Computed values

- Ga-N bond breaking by HF(aq) plus H3O⁺(aq) in GaN modeled as a Ga(OH)2(H2O)-NHGa(OH)2(H2O) cluster, 3 further explicit waters, etchant at 1 mol/L, its parts already together, a path on which the metal first binds the new group: ωB97M-V/SMD//B3LYP-D4 (remark: this method missed its lab check; includes the metal's uptake of water; the metal may hold too few waters; forms with a further bridge, which can be much lower, were left out) relative electronic energy of the pre-reactive complex (separated reactants set to zero) -147.0 kJ mol⁻¹, ΔE_elec of TS1 (Ga-F formation) vs. separated reactants -123.3 kJ mol⁻¹, E_elec(PC) rel. to isolated reactants -181.8 kJ mol⁻¹
- oxalic-acid wet-etch step cleaving the Ge-O bond of Ge(OH)3-OGe(OH)3, a cluster representing GeO2, in water, 3 further explicit waters, etchant at 1 mol/L, associative path: ωB97M-V/SMD//B3LYP-D4 (remark: this method missed its lab check) relative electronic energy of the pre-reactive complex (separated reactants set to zero) -56.7 kJ mol⁻¹, ΔE_elec of TS1 (Ge-O formation) vs. separated reactants -31.4 kJ mol⁻¹, electronic energy of INT1 (adduct) relative to the isolated reactants -43.9 kJ mol⁻¹, electronic energy of the second transition state (hydrogen transfer) with respect to the isolated reactants -42.3 kJ mol⁻¹, INT2 (adduct) electronic energy relative to infinitely separated reactants -63.3 kJ mol⁻¹, electronic energy of transition state 3, in which Ge-O forms and one H is transferred, measured from the separated reactants -31.9 kJ mol⁻¹
- Si–Si bond of the Si cluster Si(SiH3)3–SiH3 oxidized by aqueous H2O2 in the presence of F⁻, 3 further explicit waters, etchant at 1 mol/L, its parts already together, multistep oxidation: ωB97M-V/SMD//B3LYP-D4 (remark: this method missed its lab check) relative electronic energy of the pre-reactive complex (separated reactants set to zero) -21.2 kJ mol⁻¹, electronic energy of the intermediate relative to the separated reactants (with the bond broken and nothing in its place) -18.4 kJ/mol, electronic energy of the second transition state relative to the separated reactants (2 Si-O bonds form, O-O breaks and H transfer) 44.0 kJ/mol, E_elec(PC) rel. to isolated reactants -513.0 kJ mol⁻¹
- aqueous-phase scission of the hafnium–oxygen bond in Hf(OH)3-OHf(OH)3 (a molecular model for HfO2) by H3PO4, no further explicit waters, etchant at 1 mol/L, a path on which the metal first binds the new group: ωB97M-V/SMD//B3LYP-D4 (remark: this method missed its lab check; includes the metal's uptake of water; the metal may hold too few waters; forms with a further bridge, which can be much lower, were left out) relative electronic energy of the pre-reactive complex (separated reactants set to zero) -83.9 kJ mol⁻¹, ΔE_elec of TS1 (Hf-O formation) vs. separated reactants -85.0 kJ mol⁻¹, ΔE_elec of Int1 (incoming non-aqua ligand coordinated to the metal, bond not yet cleaved) relative to infinitely separated reactants -95.1 kJ mol⁻¹, electronic energy of the second transition state (hydrogen transfer) with respect to the isolated reactants -93.6 kJ mol⁻¹, ΔE_el of INT2 vs. separated reactants (scissile bond intact, new non-aqua ligand on the metal) -144.5 kJ mol⁻¹, ΔE(TS3, H transfer) relative to isolated reactants -109.8 kJ mol⁻¹
- the aqueous cleavage of the Si-C bond of Si(OH)2F-CH2SiH3 (a cluster model of SiC or SiCO) by water (helped by NH3), 3 further explicit waters, etchant at 1 mol/L, associative path: ωB97M-V/SMD//B3LYP-D4 (remark: this method missed its lab check) relative electronic energy of the pre-reactive complex (separated reactants set to zero) -54.2 kJ mol⁻¹, ΔE_elec of TS1 (Si–O formation, H transfer) vs. separated reactants -15.1 kJ mol⁻¹, electronic energy of the intermediate (IM, adduct) relative to the separated-reactant asymptote -51.2 kJ mol⁻¹, relative electronic energy of transition state 2 (Si-C scission and H transfer, separated reactants as zero) 62.6 kJ mol⁻¹, E_elec(PC) rel. to isolated reactants -125.9 kJ mol⁻¹
- the aqueous cleavage of the Si-N bond of Si(CH3)2(NH2)-NHSiH3 (a cluster model of SiCN) by OH⁻ with N(CH3)4⁺, 3 further explicit waters, etchant at 1 mol/L, its parts already together, associative path: ωB97M-V/SMD//B3LYP-D4 (remark: this method missed its lab check) relative electronic energy of the pre-reactive complex (separated reactants set to zero) -49.8 kJ mol⁻¹, ΔE_elec of TS1 (Si-O formation) vs. separated reactants -11.5 kJ mol⁻¹, electronic energy of the intermediate (IM, adduct) relative to the separated-reactant asymptote -19.4 kJ mol⁻¹, relative electronic energy of transition state 2 (Si-N scission and H transfer, separated reactants as zero) 8.8 kJ mol⁻¹, E_elec(PC) rel. to isolated reactants -93.1 kJ mol⁻¹
- aqueous SiH(SiH3)(OH)-H + OH⁻ reaction (Si-H cleavage, Si cluster model), 3 further explicit waters, etchant at 1 mol/L, associative path: ωB97M-V/SMD//B3LYP-D4 (remark: this method missed its lab check) relative electronic energy of the pre-reactive complex (separated reactants set to zero) -76.3 kJ mol⁻¹, ΔE_elec of TS1 (Si-O formation) vs. separated reactants -33.2 kJ mol⁻¹, electronic energy of INT1 (adduct) relative to the isolated reactants -62.2 kJ mol⁻¹, electronic energy of the silicon–hydrogen bond cleavage transition state (TS2) referenced to the infinitely separated reactants -28.8 kJ mol⁻¹, electronic energy of the second intermediate (bond cleaved, new group on the central atom) relative to the separated reactants -40.7 kJ mol⁻¹, ΔE(TS3, H transfer) relative to isolated reactants -33.4 kJ mol⁻¹
- aqueous Si-N bond cleavage of SiF2-NH in the SiF2NH(SiH2NH)3 ring (silicon nitride cluster model) by water, 3 further explicit waters, in pure water, associative path: ωB97M-V/SMD//B3LYP-D4 (remark: this method missed its lab check) relative electronic energy of the pre-reactive complex (separated reactants set to zero) -30.7 kJ mol⁻¹, ΔE_elec of TS1 (Si-O formation) vs. separated reactants -15.6 kJ mol⁻¹, electronic energy of INT1 (adduct) relative to the isolated reactants -35.8 kJ mol⁻¹, electronic energy of the second transition state (hydrogen transfer) with respect to the isolated reactants -12.0 kJ mol⁻¹, INT2 (adduct) electronic energy relative to infinitely separated reactants -49.5 kJ mol⁻¹, ΔE(TS3, H transfer) relative to isolated reactants -30.1 kJ mol⁻¹
- the aqueous cleavage of the Si-H bond of Si(GeH3)3-H (a cluster model of SiGe) by OH⁻ with N(CH3)4⁺, 3 further explicit waters, etchant at 1 mol/L, its parts already together, associative path: ωB97M-V/SMD//B3LYP-D4 (remark: this method missed its lab check) relative electronic energy of the pre-reactive complex (separated reactants set to zero) -31.3 kJ mol⁻¹, ΔE_elec of TS1 (Si-O formation) vs. separated reactants -21.4 kJ mol⁻¹, electronic energy of the intermediate (IM, adduct) relative to the separated-reactant asymptote -45.0 kJ mol⁻¹, E_el(TS2, Si–H breaking and H transfer) − E_el(separated reactants) 31.3 kJ mol⁻¹, E_elec(PC) rel. to isolated reactants -97.6 kJ mol⁻¹
- the aqueous cleavage of the Si-C bond of SiF3-CH=CH2 (a cluster model of a low-k film, as made or after a plasma) by HF2⁻, 3 further explicit waters, etchant at 1 mol/L, associative path: ωB97M-V/SMD//B3LYP-D4 (remark: this method missed its lab check) relative electronic energy of the pre-reactive complex (separated reactants set to zero) -23.3 kJ mol⁻¹, electronic energy of INT1 (adduct) relative to the isolated reactants -73.4 kJ mol⁻¹, relative electronic energy of TS2 (Si-F forming and H transfer) vs. separated reactants -46.6 kJ mol⁻¹, INT2 (adduct) electronic energy relative to infinitely separated reactants -66.1 kJ mol⁻¹, electronic energy of TS3 (Si–C bond cleavage and H transfer) relative to separated reactants 13.7 kJ mol⁻¹, E_elec(PC) rel. to isolated reactants -204.8 kJ mol⁻¹
- ClO⁻-mediated Ge–Ge bond oxidation of the Ge model cluster Ge(GeH3)3–GeH3 in water, 3 further explicit waters, etchant at 1 mol/L, one-step oxidation: ωB97M-V/SMD//B3LYP-D4 (remark: this method missed its lab check) relative electronic energy of the pre-reactive complex (separated reactants set to zero) -31.1 kJ mol⁻¹, electronic energy of the transition state relative to the separated reactants (2 Ge-O bonds form, Ge-Ge breaks and O-Cl breaks) 46.1 kJ/mol, E_elec(PC) rel. to isolated reactants -362.6 kJ mol⁻¹
- aqueous etch step in which H3PO4 breaks the Si-O bond of the Ga-silicate cluster SiF3-OGa(OH)2(H2O), 3 further explicit waters, etchant at 1 mol/L, associative path: ωB97M-V/SMD//B3LYP-D4 (remark: this method missed its lab check; includes the metal's uptake of water; the metal may hold too few waters; forms with a further bridge, which can be much lower, were left out) relative electronic energy of the pre-reactive complex (separated reactants set to zero) -104.6 kJ mol⁻¹, ΔE_elec of TS1 (Si-O formation) vs. separated reactants -73.1 kJ mol⁻¹, electronic energy of INT1 (adduct) relative to the isolated reactants -100.9 kJ mol⁻¹, electronic energy of TS2 (2 H transfers) relative to the separated reactants -71.4 kJ mol⁻¹, INT2 (adduct) electronic energy relative to infinitely separated reactants -94.9 kJ mol⁻¹, ΔE‡_elec (separated reactants → TS3, Si–O bond formation) -67.1 kJ mol⁻¹